HF$_2$⁻-induced splitting of the Si–N bond of the water-solvated silicon nitride cluster Si(NH$_2$)$_2$(OH)-NHSiH$_3$, no further explicit waters, etchant at 1 mol/L, associative path
functional: LC-ωPBE-D3(BJ)/SMD//B3LYP-D4
remark: this method missed its lab check; the change with temperature is unreliable; probably overstates the barrier, as another protonated group would leave first; with so few waters the barrier may be far off; ωB97M-V's Si-N barriers are far below those from measured etch rates
lg(k/s⁻¹) per bond from Eyring theory at 80 °C and c(etchant) = 1 mol/L: 1.5